Relaxed structures from a DFT study of these cases:
- a 2-atom In cluster on bare rutile TiO2(110)
- a single In adatom on bare rutile TiO2(110)
- a 3-atom In cluster on bare rutile TiO2(110)
- a 4-atom In cluster on bare rutile TiO2(110)
- a 5-atom In cluster on bare rutile TiO2(110)
- a 6-atom In cluster on bare rutile TiO2(110)

They can include metastable forms and reference structures, such as a clean host or a free molecule. Learned potentials proposed many of the starting structures, and made any amorphous part.

A slab (H12In2O78Ti36, net moment 0.6 μB), relaxed in r2SCAN+rVV10 with the first 54 atoms held:
128
Lattice="10.9719 0 0 3.3121 10.4601 0 0 0 28.6" pbc="T T F"
H 0.693 0.504 2
H 3.074 2.247 2
H 5.455 3.991 2
H 7.836 5.734 2
H 10.216 7.477 2
H 12.597 9.221 2
H 6.2 1.511 2.433
O 2.484 1.582 2.391
O 4.865 3.325 2.391
H 8.581 3.255 2.433
H 10.962 4.998 2.433
O 7.245 5.068 2.391
H 2.371 6.741 2.433
O 9.626 6.812 2.391
H 4.751 8.485 2.433
O 12.007 8.555 2.391
H 7.132 10.228 2.433
O 3.415 10.298 2.391
O 6.676 0.872 3.001
O 9.057 2.615 3.001
O 11.438 4.358 3.001
O 2.846 6.102 3.001
O 5.227 7.845 3.001
O 7.608 9.588 3.001
Ti 0 0 4.27
Ti 5.486 0 4.27
O 9.032 0.152 4.27
O 4.321 1.591 4.27
Ti 2.381 1.743 4.27
Ti 7.867 1.743 4.27
O 11.413 1.895 4.27
O 6.701 3.335 4.27
Ti 4.761 3.487 4.27
Ti 10.247 3.487 4.27
O 2.821 3.639 4.27
O 9.082 5.078 4.27
Ti 1.656 5.23 4.27
Ti 7.142 5.23 4.27
O 5.202 5.382 4.27
O 11.463 6.822 4.27
Ti 4.037 6.973 4.27
Ti 9.523 6.973 4.27
O 7.583 7.125 4.27
O 2.871 8.565 4.27
Ti 6.417 8.717 4.27
Ti 11.903 8.717 4.27
O 9.964 8.869 4.27
O 5.252 10.308 4.27
O 6.676 0.872 5.538
O 9.057 2.615 5.538
O 11.438 4.358 5.538
O 2.846 6.102 5.538
O 5.227 7.845 5.538
O 7.608 9.588 5.538
O 2.398 1.73 6.309
O 4.783 3.477 6.309
O 7.164 5.221 6.313
O 9.537 6.958 6.31
O 11.928 8.709 6.31
O 3.329 10.447 6.313
Ti 1.207 0.861 7.468
Ti 3.587 2.607 7.467
O 2.431 4.182 7.548
Ti 5.972 4.349 7.468
Ti 8.347 6.094 7.474
Ti 10.733 7.834 7.461
O 9.572 9.413 7.543
Ti 13.112 9.584 7.474
O 8.64 0.696 7.565
Ti 6.697 0.865 7.575
O 4.739 1.03 7.561
O 11.021 2.441 7.561
O 7.121 2.772 7.574
Ti 11.443 4.342 7.575
O 9.502 4.516 7.578
O 4.81 5.927 7.561
Ti 2.868 6.099 7.573
O 11.881 6.26 7.555
O 7.192 7.67 7.566
O 3.29 8.001 7.577
Ti 7.615 9.573 7.577
O 5.672 9.745 7.574
Ti 9.07 2.607 7.716
Ti 5.24 7.835 7.716
O 2.39 1.734 8.851
O 4.779 3.484 8.851
O 7.156 5.225 8.865
O 9.544 6.974 8.857
O 11.909 8.706 8.857
O 3.325 10.455 8.864
O 6.697 0.859 9.535
O 11.453 4.342 9.537
O 2.867 6.09 9.536
O 7.623 9.572 9.537
O 9.075 2.6 9.592
O 5.244 7.83 9.591
Ti 2.378 1.717 10.636
Ti 4.799 3.489 10.635
Ti 9.535 6.958 10.639
Ti 11.927 8.71 10.639
Ti 5.461 0.05 10.737
Ti 1.723 5.155 10.736
Ti 7.155 5.22 10.652
Ti 3.33 10.453 10.652
O 9.068 0.1 11.009
O 4.31 1.62 10.956
O 11.457 1.859 11.003
O 6.692 3.351 10.996
O 2.868 3.588 10.962
O 9.079 5.108 11.002
O 5.237 5.337 11.003
O 11.452 6.848 11.03
O 7.633 7.084 11.008
O 2.855 8.584 11.002
O 10.006 8.823 11.037
O 5.252 10.331 10.996
Ti 7.892 1.725 11.056
Ti 10.262 3.486 11.055
Ti 4.049 6.971 11.054
Ti 6.443 8.699 11.056
O 6.654 0.805 12.097
O 9.073 2.606 12.131
O 11.492 4.406 12.098
O 2.796 6.073 12.096
O 5.243 7.836 12.13
O 7.689 9.598 12.098
In 12.044 6.044 13.615
In 9.421 9.623 13.614

A slab (H12In2O78Ti36, net moment 0.6 μB), relaxed in PBEsol with the first 54 atoms held:
128
Lattice="10.9719 0 0 3.3121 10.4601 0 0 0 28.6" pbc="T T F"
H 0.693 0.504 2
H 3.074 2.247 2
H 5.455 3.991 2
H 7.836 5.734 2
H 10.216 7.477 2
H 12.597 9.221 2
H 6.2 1.511 2.433
O 2.484 1.582 2.391
O 4.865 3.325 2.391
H 8.581 3.255 2.433
H 10.962 4.998 2.433
O 7.245 5.068 2.391
H 2.371 6.741 2.433
O 9.626 6.812 2.391
H 4.751 8.485 2.433
O 12.007 8.555 2.391
H 7.132 10.228 2.433
O 3.415 10.298 2.391
O 6.676 0.872 3.001
O 9.057 2.615 3.001
O 11.438 4.358 3.001
O 2.846 6.102 3.001
O 5.227 7.845 3.001
O 7.608 9.588 3.001
Ti 0 0 4.27
Ti 5.486 0 4.27
O 9.032 0.152 4.27
O 4.321 1.591 4.27
Ti 2.381 1.743 4.27
Ti 7.867 1.743 4.27
O 11.413 1.895 4.27
O 6.701 3.335 4.27
Ti 4.761 3.487 4.27
Ti 10.247 3.487 4.27
O 2.821 3.639 4.27
O 9.082 5.078 4.27
Ti 1.656 5.23 4.27
Ti 7.142 5.23 4.27
O 5.202 5.382 4.27
O 11.463 6.822 4.27
Ti 4.037 6.973 4.27
Ti 9.523 6.973 4.27
O 7.583 7.125 4.27
O 2.871 8.565 4.27
Ti 6.417 8.717 4.27
Ti 11.903 8.717 4.27
O 9.964 8.869 4.27
O 5.252 10.308 4.27
O 6.676 0.872 5.538
O 9.057 2.615 5.538
O 11.438 4.358 5.538
O 2.846 6.102 5.538
O 5.227 7.845 5.538
O 7.608 9.588 5.538
O 2.41 1.73 6.316
O 4.772 3.477 6.316
O 7.156 5.23 6.315
O 9.537 6.964 6.316
O 11.928 8.704 6.316
O 3.338 10.438 6.315
O 8.649 0.696 7.545
Ti 1.223 0.844 7.461
O 11.017 2.436 7.533
Ti 3.598 2.596 7.476
Ti 9.076 2.597 7.545
O 7.126 2.777 7.545
Ti 5.977 4.343 7.461
Ti 8.358 6.087 7.473
Ti 10.743 7.822 7.466
Ti 13.122 9.564 7.473
Ti 6.69 0.851 7.591
O 4.746 1.033 7.577
O 2.425 4.178 7.565
Ti 11.463 4.337 7.594
O 9.494 4.517 7.556
O 4.804 5.922 7.576
O 11.871 6.252 7.568
O 7.194 7.672 7.577
O 3.289 8 7.588
O 9.584 9.421 7.558
O 5.679 9.749 7.587
Ti 2.865 6.085 7.677
Ti 5.248 7.826 7.669
Ti 7.632 9.569 7.679
O 0.022 0.004 8.86
O 2.379 1.749 8.864
O 4.792 3.468 8.865
O 7.148 5.214 8.86
O 9.531 6.982 8.861
O 11.924 8.697 8.861
O 6.73 0.883 9.537
O 9.075 2.602 9.521
O 11.419 4.321 9.536
O 2.824 6.069 9.571
O 5.244 7.831 9.562
O 7.665 9.593 9.572
Ti 2.392 1.744 10.645
Ti 4.782 3.467 10.645
Ti 7.113 5.256 10.639
Ti 9.529 7.019 10.644
Ti 11.929 8.654 10.644
Ti 3.372 10.416 10.639
Ti 7.956 1.612 10.803
Ti 10.189 3.6 10.806
O 9.092 0.09 10.978
O 4.31 1.618 11.006
O 2.865 3.59 11.011
O 9.055 5.12 10.973
Ti 1.702 5.215 11.025
O 5.223 5.34 10.983
O 11.429 6.821 11
Ti 4.058 6.971 11.015
O 7.62 7.08 11.018
O 2.868 8.589 11.013
Ti 6.43 8.701 11.016
O 10.03 8.848 11.005
O 5.264 10.328 10.976
Ti 8.787 10.457 11.027
O 11.455 1.819 11.104
O 6.694 3.389 11.1
O 6.737 0.938 12.094
O 9.074 2.606 12.109
O 11.409 4.273 12.093
O 2.845 6.082 12.102
O 5.243 7.835 12.095
O 7.641 9.588 12.103
In 10.989 2.52 13.543
In 7.16 2.692 13.542

A slab (H12In2O78Ti36, net moment 0.7 μB), relaxed in rev-vdW-DF2 with the first 54 atoms held:
128
Lattice="10.9719 0 0 3.3121 10.4601 0 0 0 28.6" pbc="T T F"
H 0.693 0.504 2
H 3.074 2.247 2
H 5.455 3.991 2
H 7.836 5.734 2
H 10.216 7.477 2
H 12.597 9.221 2
H 6.2 1.511 2.433
O 2.484 1.582 2.391
O 4.865 3.325 2.391
H 8.581 3.255 2.433
H 10.962 4.998 2.433
O 7.245 5.068 2.391
H 2.371 6.741 2.433
O 9.626 6.812 2.391
H 4.751 8.485 2.433
O 12.007 8.555 2.391
H 7.132 10.228 2.433
O 3.415 10.298 2.391
O 6.676 0.872 3.001
O 9.057 2.615 3.001
O 11.438 4.358 3.001
O 2.846 6.102 3.001
O 5.227 7.845 3.001
O 7.608 9.588 3.001
Ti 0 0 4.27
Ti 5.486 0 4.27
O 9.032 0.152 4.27
O 4.321 1.591 4.27
Ti 2.381 1.743 4.27
Ti 7.867 1.743 4.27
O 11.413 1.895 4.27
O 6.701 3.335 4.27
Ti 4.761 3.487 4.27
Ti 10.247 3.487 4.27
O 2.821 3.639 4.27
O 9.082 5.078 4.27
Ti 1.656 5.23 4.27
Ti 7.142 5.23 4.27
O 5.202 5.382 4.27
O 11.463 6.822 4.27
Ti 4.037 6.973 4.27
Ti 9.523 6.973 4.27
O 7.583 7.125 4.27
O 2.871 8.565 4.27
Ti 6.417 8.717 4.27
Ti 11.903 8.717 4.27
O 9.964 8.869 4.27
O 5.252 10.308 4.27
O 6.676 0.872 5.538
O 9.057 2.615 5.538
O 11.438 4.358 5.538
O 2.846 6.102 5.538
O 5.227 7.845 5.538
O 7.608 9.588 5.538
O 2.41 1.726 6.324
O 4.776 3.475 6.324
O 7.16 5.228 6.324
O 9.541 6.962 6.326
O 11.929 8.7 6.326
O 3.338 10.433 6.324
Ti 1.209 0.862 7.482
Ti 3.585 2.613 7.493
Ti 5.963 4.362 7.483
Ti 8.345 6.106 7.494
Ti 10.73 7.84 7.489
Ti 13.109 9.581 7.494
O 8.65 0.693 7.563
Ti 6.683 0.864 7.624
O 4.747 1.032 7.601
O 11.019 2.432 7.552
Ti 9.068 2.61 7.569
O 7.126 2.776 7.568
O 2.428 4.176 7.586
Ti 11.453 4.35 7.627
O 9.496 4.514 7.577
O 4.806 5.921 7.599
O 11.874 6.25 7.595
O 7.195 7.67 7.6
O 3.29 7.998 7.614
O 9.584 9.418 7.581
O 5.679 9.747 7.613
Ti 2.856 6.096 7.718
Ti 5.238 7.839 7.71
Ti 7.623 9.581 7.721
O 0.02 0.004 8.891
O 2.381 1.747 8.893
O 4.791 3.469 8.893
O 7.152 5.213 8.892
O 9.532 6.978 8.894
O 11.924 8.698 8.894
O 6.732 0.882 9.58
O 9.077 2.597 9.562
O 11.423 4.314 9.579
O 2.833 6.067 9.616
O 5.247 7.827 9.611
O 7.661 9.588 9.617
Ti 2.396 1.737 10.682
Ti 4.783 3.466 10.683
Ti 7.124 5.244 10.68
Ti 9.53 7.006 10.687
Ti 11.933 8.658 10.687
Ti 3.367 10.42 10.68
Ti 7.948 1.627 10.862
Ti 10.203 3.574 10.865
O 9.09 0.092 11.032
O 9.062 5.11 11.024
O 5.229 5.336 11.041
O 11.436 6.819 11.046
O 5.263 10.326 11.033
O 4.317 1.613 11.056
O 11.452 1.828 11.143
O 6.701 3.373 11.136
O 2.864 3.588 11.063
Ti 1.702 5.213 11.087
Ti 4.062 6.965 11.082
O 7.622 7.078 11.067
O 2.871 8.584 11.06
Ti 6.431 8.698 11.083
O 10.028 8.843 11.052
Ti 8.792 10.449 11.089
O 6.738 0.927 12.165
O 9.076 2.602 12.178
O 11.412 4.277 12.165
O 2.847 6.078 12.179
O 5.245 7.833 12.174
O 7.642 9.587 12.18
In 11.028 2.523 13.647
In 7.126 2.681 13.646

A slab (H12In3O78Ti36, net moment 1.6 μB), relaxed in r2SCAN+rVV10 with the first 54 atoms held:
129
Lattice="10.9719 0 0 3.3121 10.4601 0 0 0 28.6" pbc="T T F"
H 0.693 0.504 2
H 3.074 2.247 2
H 5.455 3.991 2
H 7.836 5.734 2
H 10.216 7.477 2
H 12.597 9.221 2
H 6.2 1.511 2.433
O 2.484 1.582 2.391
O 4.865 3.325 2.391
H 8.581 3.255 2.433
H 10.962 4.998 2.433
O 7.245 5.068 2.391
H 2.371 6.741 2.433
O 9.626 6.812 2.391
H 4.751 8.485 2.433
O 12.007 8.555 2.391
H 7.132 10.228 2.433
O 3.415 10.298 2.391
O 6.676 0.872 3.001
O 9.057 2.615 3.001
O 11.438 4.358 3.001
O 2.846 6.102 3.001
O 5.227 7.845 3.001
O 7.608 9.588 3.001
Ti 0 0 4.27
Ti 5.486 0 4.27
O 9.032 0.152 4.27
O 4.321 1.591 4.27
Ti 2.381 1.743 4.27
Ti 7.867 1.743 4.27
O 11.413 1.895 4.27
O 6.701 3.335 4.27
Ti 4.761 3.487 4.27
Ti 10.247 3.487 4.27
O 2.821 3.639 4.27
O 9.082 5.078 4.27
Ti 1.656 5.23 4.27
Ti 7.142 5.23 4.27
O 5.202 5.382 4.27
O 11.463 6.822 4.27
Ti 4.037 6.973 4.27
Ti 9.523 6.973 4.27
O 7.583 7.125 4.27
O 2.871 8.565 4.27
Ti 6.417 8.717 4.27
Ti 11.903 8.717 4.27
O 9.964 8.869 4.27
O 5.252 10.308 4.27
O 6.676 0.872 5.538
O 9.057 2.615 5.538
O 11.438 4.358 5.538
O 2.846 6.102 5.538
O 5.227 7.845 5.538
O 7.608 9.588 5.538
O 2.404 1.742 6.308
O 4.777 3.463 6.303
O 7.179 5.214 6.304
O 9.54 6.942 6.306
O 11.935 8.706 6.306
O 3.322 10.448 6.31
Ti 1.205 0.875 7.45
Ti 3.603 2.609 7.486
Ti 5.97 4.357 7.46
O 4.816 5.933 7.524
Ti 8.355 6.075 7.489
O 7.194 7.666 7.54
Ti 10.72 7.836 7.454
O 9.566 9.408 7.528
Ti 13.111 9.572 7.481
O 8.634 0.691 7.566
Ti 6.7 0.868 7.567
O 4.734 1.022 7.574
O 11.02 2.441 7.58
O 7.118 2.759 7.571
O 2.436 4.189 7.564
O 9.506 4.509 7.61
Ti 2.851 6.083 7.565
O 11.896 6.26 7.574
Ti 5.248 7.834 7.564
O 3.298 8.006 7.576
Ti 7.619 9.572 7.565
O 5.674 9.742 7.552
Ti 9.07 2.601 7.697
Ti 11.455 4.347 7.697
O 4.779 3.508 8.844
O 7.138 5.213 8.845
O 9.553 6.977 8.849
O 2.387 1.727 8.852
O 11.89 8.719 8.853
O 3.339 10.457 8.857
O 6.671 0.826 9.545
O 2.906 6.098 9.546
O 5.287 7.82 9.546
O 7.621 9.532 9.544
O 9.05 2.573 9.592
O 11.489 4.358 9.589
Ti 10.978 0.024 10.64
Ti 2.371 1.761 10.638
Ti 4.813 3.522 10.649
Ti 7.148 5.133 10.65
Ti 9.61 6.915 10.641
Ti 11.884 8.702 10.643
Ti 5.454 0.107 10.769
Ti 3.962 7.03 10.771
Ti 6.553 8.543 10.885
O 9.087 0.091 11.041
O 4.29 1.599 10.954
O 11.443 1.865 10.977
Ti 10.249 3.492 11.04
O 2.861 3.577 11.039
O 9.096 5.082 10.994
O 11.502 6.835 11.012
O 7.664 7.045 11.019
O 2.876 8.598 10.954
Ti 7.912 1.721 11.062
O 6.696 3.298 11.056
Ti 1.682 5.176 11.059
O 5.265 5.373 11.136
O 9.981 8.793 11.103
O 5.23 10.351 11.114
O 6.636 0.761 12.106
O 9.075 2.58 12.135
O 11.47 4.349 12.132
O 2.955 6.125 12.11
O 5.269 7.871 12.148
O 7.592 9.562 12.145
In 4.761 6.003 13.538
In 9.526 9.457 13.522
In 5.648 9.791 13.477

A slab (H12In3O78Ti36, net moment 1.6 μB), relaxed in r2SCAN+rVV10 with the first 54 atoms held:
129
Lattice="10.9719 0 0 3.3121 10.4601 0 0 0 28.6" pbc="T T F"
H 0.693 0.504 2
H 3.074 2.247 2
H 5.455 3.991 2
H 7.836 5.734 2
H 10.216 7.477 2
H 12.597 9.221 2
H 6.2 1.511 2.433
O 2.484 1.582 2.391
O 4.865 3.325 2.391
H 8.581 3.255 2.433
H 10.962 4.998 2.433
O 7.245 5.068 2.391
H 2.371 6.741 2.433
O 9.626 6.812 2.391
H 4.751 8.485 2.433
O 12.007 8.555 2.391
H 7.132 10.228 2.433
O 3.415 10.298 2.391
O 6.676 0.872 3.001
O 9.057 2.615 3.001
O 11.438 4.358 3.001
O 2.846 6.102 3.001
O 5.227 7.845 3.001
O 7.608 9.588 3.001
Ti 0 0 4.27
Ti 5.486 0 4.27
O 9.032 0.152 4.27
O 4.321 1.591 4.27
Ti 2.381 1.743 4.27
Ti 7.867 1.743 4.27
O 11.413 1.895 4.27
O 6.701 3.335 4.27
Ti 4.761 3.487 4.27
Ti 10.247 3.487 4.27
O 2.821 3.639 4.27
O 9.082 5.078 4.27
Ti 1.656 5.23 4.27
Ti 7.142 5.23 4.27
O 5.202 5.382 4.27
O 11.463 6.822 4.27
Ti 4.037 6.973 4.27
Ti 9.523 6.973 4.27
O 7.583 7.125 4.27
O 2.871 8.565 4.27
Ti 6.417 8.717 4.27
Ti 11.903 8.717 4.27
O 9.964 8.869 4.27
O 5.252 10.308 4.27
O 6.676 0.872 5.538
O 9.057 2.615 5.538
O 11.438 4.358 5.538
O 2.846 6.102 5.538
O 5.227 7.845 5.538
O 7.608 9.588 5.538
O 2.403 1.735 6.306
O 4.777 3.474 6.306
O 7.165 5.222 6.308
O 9.533 6.955 6.306
O 11.932 8.712 6.306
O 3.328 10.445 6.308
Ti 10.73 7.838 7.448
Ti 1.213 0.868 7.468
Ti 3.589 2.607 7.487
Ti 5.965 4.347 7.468
Ti 8.339 6.086 7.477
O 9.571 9.415 7.545
Ti 13.122 9.589 7.477
O 8.638 0.698 7.575
Ti 6.701 0.87 7.553
O 4.742 1.026 7.571
O 11.017 2.445 7.561
O 7.125 2.767 7.577
O 2.428 4.186 7.556
Ti 11.44 4.343 7.554
O 9.504 4.514 7.587
O 4.807 5.932 7.561
Ti 2.869 6.101 7.553
O 11.883 6.258 7.56
O 7.191 7.672 7.575
O 3.291 8 7.586
Ti 7.61 9.57 7.553
O 5.675 9.74 7.574
Ti 9.071 2.605 7.743
Ti 5.24 7.835 7.743
O 2.38 1.729 8.842
O 4.788 3.491 8.842
O 9.546 6.975 8.846
O 11.907 8.704 8.846
O 7.151 5.22 8.857
O 3.331 10.458 8.858
O 6.701 0.87 9.55
O 9.074 2.602 9.618
O 11.449 4.333 9.551
O 2.877 6.09 9.55
O 5.245 7.83 9.618
O 7.612 9.571 9.551
Ti 2.348 1.698 10.644
Ti 4.827 3.513 10.644
Ti 9.51 6.941 10.624
Ti 11.948 8.727 10.624
Ti 0.037 0.005 10.658
Ti 5.408 0.118 10.668
Ti 1.767 5.09 10.669
Ti 7.137 5.205 10.658
O 9.051 0.094 11.024
O 4.304 1.625 10.962
O 11.447 1.877 11.049
O 6.701 3.329 11.041
O 2.871 3.583 10.97
O 9.098 5.114 11.016
O 5.219 5.353 11.048
O 7.644 7.098 11.024
O 2.843 8.569 11.017
O 5.268 10.316 11.042
Ti 7.892 1.723 11.087
Ti 10.255 3.484 11.086
O 11.451 6.848 11.06
Ti 4.047 6.974 11.087
Ti 6.44 8.695 11.086
O 10.008 8.819 11.066
O 6.652 0.78 12.127
O 11.492 4.429 12.128
O 2.772 6.079 12.127
O 7.712 9.592 12.128
O 9.072 2.605 12.165
O 5.243 7.835 12.165
In 11.897 6.237 13.262
In 9.557 9.432 13.264
In 10.723 7.831 15.64

A slab (H12In3O78Ti36, net moment 1.4 μB), relaxed in PBEsol with the first 54 atoms held:
129
Lattice="10.9719 0 0 3.3121 10.4601 0 0 0 28.6" pbc="T T F"
H 0.693 0.504 2
H 3.074 2.247 2
H 5.455 3.991 2
H 7.836 5.734 2
H 10.216 7.477 2
H 12.597 9.221 2
H 6.2 1.511 2.433
O 2.484 1.582 2.391
O 4.865 3.325 2.391
H 8.581 3.255 2.433
H 10.962 4.998 2.433
O 7.245 5.068 2.391
H 2.371 6.741 2.433
O 9.626 6.812 2.391
H 4.751 8.485 2.433
O 12.007 8.555 2.391
H 7.132 10.228 2.433
O 3.415 10.298 2.391
O 6.676 0.872 3.001
O 9.057 2.615 3.001
O 11.438 4.358 3.001
O 2.846 6.102 3.001
O 5.227 7.845 3.001
O 7.608 9.588 3.001
Ti 0 0 4.27
Ti 5.486 0 4.27
O 9.032 0.152 4.27
O 4.321 1.591 4.27
Ti 2.381 1.743 4.27
Ti 7.867 1.743 4.27
O 11.413 1.895 4.27
O 6.701 3.335 4.27
Ti 4.761 3.487 4.27
Ti 10.247 3.487 4.27
O 2.821 3.639 4.27
O 9.082 5.078 4.27
Ti 1.656 5.23 4.27
Ti 7.142 5.23 4.27
O 5.202 5.382 4.27
O 11.463 6.822 4.27
Ti 4.037 6.973 4.27
Ti 9.523 6.973 4.27
O 7.583 7.125 4.27
O 2.871 8.565 4.27
Ti 6.417 8.717 4.27
Ti 11.903 8.717 4.27
O 9.964 8.869 4.27
O 5.252 10.308 4.27
O 6.676 0.872 5.538
O 9.057 2.615 5.538
O 11.438 4.358 5.538
O 2.846 6.102 5.538
O 5.227 7.845 5.538
O 7.608 9.588 5.538
O 2.405 1.744 6.315
O 4.775 3.461 6.312
O 7.182 5.215 6.314
O 9.541 6.941 6.314
O 11.938 8.706 6.313
O 3.321 10.448 6.315
Ti 1.205 0.872 7.454
Ti 3.598 2.602 7.486
Ti 5.968 4.357 7.454
O 4.819 5.932 7.529
Ti 8.36 6.079 7.488
O 7.196 7.665 7.546
Ti 10.724 7.841 7.453
O 9.565 9.406 7.529
Ti 13.117 9.571 7.484
O 8.634 0.691 7.568
Ti 6.703 0.87 7.554
O 4.734 1.022 7.577
O 11.021 2.441 7.581
O 7.115 2.758 7.573
O 2.438 4.189 7.569
O 9.506 4.509 7.611
Ti 2.849 6.082 7.553
O 11.897 6.26 7.574
Ti 5.248 7.834 7.558
O 3.3 8.006 7.578
Ti 7.62 9.572 7.559
O 5.676 9.74 7.551
Ti 9.071 2.601 7.685
Ti 11.455 4.347 7.685
O 2.387 1.718 8.861
O 4.778 3.512 8.857
O 7.139 5.208 8.859
O 9.557 6.977 8.859
O 11.889 8.72 8.859
O 3.346 10.454 8.862
O 6.668 0.821 9.543
O 2.909 6.101 9.543
O 7.618 9.534 9.55
O 9.048 2.575 9.588
O 11.488 4.36 9.588
O 5.288 7.825 9.55
Ti 0.019 0.016 10.644
Ti 2.368 1.741 10.643
Ti 4.788 3.513 10.645
Ti 7.175 5.136 10.647
Ti 9.614 6.915 10.644
Ti 11.887 8.712 10.643
Ti 5.462 0.105 10.766
Ti 3.96 7.03 10.765
Ti 6.554 8.543 10.886
O 9.086 0.091 11.046
O 4.304 1.614 10.963
Ti 7.92 1.721 11.046
O 11.439 1.87 10.979
O 6.684 3.308 11.027
Ti 10.264 3.477 11.026
O 2.873 3.577 11.046
O 9.089 5.085 11.007
Ti 1.678 5.178 11.046
O 11.504 6.839 11.014
O 7.663 7.035 11.025
O 2.867 8.593 10.963
O 5.276 5.351 11.123
O 9.989 8.791 11.113
O 5.229 10.352 11.143
O 6.642 0.773 12.098
O 9.069 2.59 12.123
O 11.469 4.349 12.122
O 2.957 6.115 12.099
O 5.273 7.857 12.144
O 7.598 9.557 12.143
In 4.75 5.996 13.54
In 9.528 9.489 13.537
In 5.687 9.728 13.521

A slab (H12In3O78Ti36, net moment 1.5 μB), relaxed in rev-vdW-DF2 with the first 54 atoms held:
129
Lattice="10.9719 0 0 3.3121 10.4601 0 0 0 28.6" pbc="T T F"
H 0.693 0.504 2
H 3.074 2.247 2
H 5.455 3.991 2
H 7.836 5.734 2
H 10.216 7.477 2
H 12.597 9.221 2
H 6.2 1.511 2.433
O 2.484 1.582 2.391
O 4.865 3.325 2.391
H 8.581 3.255 2.433
H 10.962 4.998 2.433
O 7.245 5.068 2.391
H 2.371 6.741 2.433
O 9.626 6.812 2.391
H 4.751 8.485 2.433
O 12.007 8.555 2.391
H 7.132 10.228 2.433
O 3.415 10.298 2.391
O 6.676 0.872 3.001
O 9.057 2.615 3.001
O 11.438 4.358 3.001
O 2.846 6.102 3.001
O 5.227 7.845 3.001
O 7.608 9.588 3.001
Ti 0 0 4.27
Ti 5.486 0 4.27
O 9.032 0.152 4.27
O 4.321 1.591 4.27
Ti 2.381 1.743 4.27
Ti 7.867 1.743 4.27
O 11.413 1.895 4.27
O 6.701 3.335 4.27
Ti 4.761 3.487 4.27
Ti 10.247 3.487 4.27
O 2.821 3.639 4.27
O 9.082 5.078 4.27
Ti 1.656 5.23 4.27
Ti 7.142 5.23 4.27
O 5.202 5.382 4.27
O 11.463 6.822 4.27
Ti 4.037 6.973 4.27
Ti 9.523 6.973 4.27
O 7.583 7.125 4.27
O 2.871 8.565 4.27
Ti 6.417 8.717 4.27
Ti 11.903 8.717 4.27
O 9.964 8.869 4.27
O 5.252 10.308 4.27
O 6.676 0.872 5.538
O 9.057 2.615 5.538
O 11.438 4.358 5.538
O 2.846 6.102 5.538
O 5.227 7.845 5.538
O 7.608 9.588 5.538
O 2.405 1.742 6.325
O 4.778 3.462 6.322
O 7.182 5.213 6.325
O 9.543 6.94 6.325
O 11.936 8.704 6.322
O 3.322 10.447 6.325
Ti 1.204 0.873 7.474
Ti 3.597 2.604 7.505
Ti 5.972 4.353 7.477
Ti 8.36 6.079 7.508
Ti 10.727 7.836 7.477
Ti 13.114 9.573 7.503
O 8.635 0.69 7.591
Ti 6.702 0.866 7.57
O 4.736 1.023 7.599
O 11.021 2.44 7.606
O 7.117 2.76 7.601
O 2.438 4.187 7.591
O 9.506 4.509 7.641
O 4.818 5.93 7.551
Ti 2.853 6.082 7.569
O 11.895 6.259 7.603
O 7.195 7.664 7.566
Ti 5.248 7.834 7.586
O 3.298 8.005 7.599
O 9.567 9.407 7.552
Ti 7.62 9.571 7.588
O 5.675 9.742 7.576
Ti 9.072 2.6 7.738
Ti 11.455 4.346 7.739
O 2.387 1.723 8.892
O 4.778 3.509 8.89
O 7.138 5.213 8.893
O 9.551 6.981 8.892
O 11.891 8.719 8.892
O 3.341 10.456 8.894
O 6.673 0.821 9.587
O 9.058 2.572 9.639
O 11.488 4.35 9.638
O 2.909 6.095 9.587
O 5.286 7.82 9.592
O 7.623 9.533 9.591
Ti 0.014 0.011 10.683
Ti 2.373 1.743 10.682
Ti 4.791 3.504 10.686
Ti 7.171 5.149 10.689
Ti 9.601 6.924 10.687
Ti 11.893 8.706 10.684
Ti 5.473 0.087 10.808
Ti 3.974 7.015 10.807
O 4.307 1.606 11.012
O 2.873 8.589 11.012
Ti 6.536 8.567 10.966
O 9.084 0.091 11.098
Ti 7.912 1.721 11.118
O 11.445 1.862 11.052
O 6.69 3.313 11.08
Ti 10.264 3.476 11.103
O 2.874 3.579 11.098
O 9.09 5.082 11.053
Ti 1.68 5.186 11.118
O 11.497 6.835 11.066
O 7.658 7.041 11.084
O 5.268 5.355 11.169
O 9.985 8.802 11.158
O 5.239 10.338 11.169
O 6.642 0.781 12.171
O 9.069 2.587 12.207
O 11.472 4.348 12.206
O 2.95 6.118 12.172
O 5.268 7.862 12.218
O 7.594 9.563 12.217
In 4.742 5.98 13.643
In 9.546 9.491 13.641
In 5.633 9.802 13.595
